Simulation summary

| Crystal | Symmetry | Method | Remark | Heat of formation [eV per atom] |
|---|---|---|---|---|
| Sn2BiSbS5 | No. 8 | r²SCAN-L | doubtful: it includes the strain energy of another functional's geometry | -0.37 |
| Sn5SiGe8 | No. 8 | MACE-MPA-0 (machine-learned potential) | - | 0.06 |
| FeCoNi8 | No. 83 | DFT (r2SCAN) | - | -0.03 |
| Co3Ni2O8 | C2/m | DFT (PBEsol) | - | -0.97 |
| Pt3TiTeSe7 | No. 8 | optB88-vdW | - | -0.51 |
| SrAuAs | No. 187 | hybrid DFT (HSE06) | doubtful: it includes the strain energy of another functional's geometry | -1.00 |
| TiNi12Sb3 | No. 123 | r²SCAN+rVV10 | - | -0.20 |
| V4Pd4AgAu3 | No. 5 | PET-OMat-S (machine-learned potential) | - | -0.12 |